Computed values

r2SCAN predicts that GaAu6Y2 in P-3m1, no. 164 has an average Bader volume of Y of 15.1 Å3, an average Bader volume of Au of 23.1 Å3 and an average Bader volume of Ga of 12.7 Å3.
r2SCAN gives Sn4Ga2Mn6Hf in P6/mmm, no. 191 a calculated energy gap including spin-orbit interaction of 0.00 eV.
r2SCAN predicts that CoZr3S6 in R-3 has a D(EF) of 0.34 per eV per atom.
r2SCAN+rVV10 predicts that C18H18Cl2N2O2 in P-1, no. 2 has a number of electrons in occupied 2p states per C atom of 2.8, an occupied C 2p band center relative to the valence band maximum of -5.59 eV, a number of electrons in occupied 1s states per H atom of 0.6, an occupied H 1s band center relative to the valence band maximum of -7.06 eV, a number of electrons in occupied 2p states per O atom of 4.7 and an occupied O 2p band center relative to the valence band maximum of -5.48 eV.
HSE06 predicts that AuU(PO4)2 in C2/m has a magnitude of the largest U magnetic moment within atomic spheres of 0.89 μB.
r2SCAN+rVV10 predicts that NpSn2Cl8 in C2/m has an effective mass of holes within the layers of 2.5 m0, a DOS effective mass m*_DOS (holes) of 2.1 m0, an effective valence band density of states (300 K) of 7.5e+19 per cm³, an energy separation to the next valence band of the same spin of 0.13 eV and an energy separation between the spin-up and spin-down valence-band maxima of 0.31 eV.
r2SCAN gives Ra2PoO4 in I4/mmm a Vzz at the Ra nucleus of -16.8 ×10²¹ V/m², a ηQ(Ra) of 0.00, a Vzz at the Po nucleus of -17.7 ×10²¹ V/m² and a ηQ(Po) of 0.00.
r2SCAN gives Ga2Zn3Ni4 in C2/m, no. 12 (remark: metallic, and in good metals electrons carry most of the heat) a ratio of bulk modulus to shear modulus of 2.80, a speed of sound (longitudinal) of 5.19 km/s, a sound velocity vT (shear mode) of 2.55 km/s, an average speed of sound of 2.87 km/s, a ΘD of 373 K and a glass limit of κ_lat of 1.1 W/(m K).